Simulation summary

* green phase BaYb2CuO5: revPBE+D3 spin moment at the Yb site 0.70 μ_B, spin moment at the Cu site 0.29 μ_B